Simulation summary

Compound & Space group & Method & Result \\
\hline
Al3MnZn2S8 & R-3m, #166 & DFT-r2SCAN & principal component of the electric field gradient at the zinc site -0.37 ×10²¹ V/m²; asymmetry parameter of the electric field gradient at Zn 0.00; absolute value of eQV_zz/h at the zinc nucleus 1.08 MHz; highest Zn NQR frequency 0.325 MHz; principal component of the electric field gradient at the manganese site -0.07 ×10²¹ V/m²; asymmetry parameter of the electric field gradient at Mn 0.00 \\
Bi2S3O12 & R-3c, #167 & DFT-r2SCAN & principal component of the electric field gradient at the bismuth site 3.45 ×10²¹ V/m²; asymmetry parameter of the electric field gradient at Bi 0.00; absolute value of eQV_zz/h at the bismuth nucleus 35.2 MHz; highest Bi NQR frequency 5.87 MHz; principal component of the electric field gradient at the sulfur site 0.42 ×10²¹ V/m²; asymmetry parameter of the electric field gradient at S 0.56 \\